First-principles data

With r²SCAN+rVV10, we obtain for AcK3Sb2Se6 (C2/m, No. 12) a calculated least direct gap of 2.01 eV and a calculated band gap with spin-orbit coupling of 1.86 eV.